Simulation summary

Sc2Co3Si (P6_3/mmc), (10-10)-oriented surface, slab thickness = 4.3 Å | PBEsol+SOC | work function: 3.44 eV
LiLa2FeO6 (R-3), Re substituting for Fe, 1 in 4 | PBEsol (remark: not the ground state) | net spin moment of the cell: 7 μB | largest spin moment on one atom: 1.851 μB
FeW7B4 (Amm2), widely separated impurity pair | HSE06 | density of states within about 0.4 eV of the Fermi level: 0.376 states/eV per atom | spin polarisation near the Fermi level: 0.09 % | net spin moment of the cell: 5.838 μB | largest spin moment on one atom: 3.074 μB
SrPdZnGe2 (I-4m2), neutral Sr interstitial, 25-atom cell, from the pure elements | SevenNet-l3i5 (machine-learned potential) | defect formation energy: 2.21 eV
PdAuO2 (P63/mmc), neutral Au-on-Pd antisite, 32-atom cell | PBEsol+DMFT | largest lasting moment of a d shell in the paramagnet: 1.057 μB | largest instantaneous moment of a d shell: 1.415 μB
LaScGeO5 (C2/c), S substituting for O (site 1 of 3), 10% S | PBEsol | calculated widest gap near the Fermi level: 2.048 eV | calculated gap between filled and empty levels: 2.048 eV
SrTaNO2 (I4cm), S_N, on 1 of 8 sublattice sites | MACE-MPA-0 (machine-learned potential) | substitution energy: 0.54 eV
MgPtIn4 (I4/mcm), (100)-oriented surface, slab thickness = 10.3 Å | r²SCAN | calculated band gap: 0.00 eV